Computed values

ωB97M-V//r2SCAN+rVV10 run on bare amorphous HfO2, reaction HfCp(NMe2)3 → Hf(C5H5)(NMe2)2* + NMe2* (HfCp(NMe2)3 = (cyclopentadienyl)tris(dimethylamido)hafnium), 1.19 nm² cell (remark: not checked against measurements; one patch of a glass that a learned potential made) finished: reaction energy (from the separated reactants to the adsorbed products, with the surface annealed) = -4.51 eV
rev-vdW-DF2//r2SCAN+rVV10 run on β-Si3N4(0001) with 6.0 Si-H and 6.0 NH per nm², reaction Si-H* + MoCl5 → Si-MoCl4* + HCl, 1.50 nm² cell (remark: not checked against measurements) finished: reaction energy (from the separated reactants to the separated products) = 0.35 eV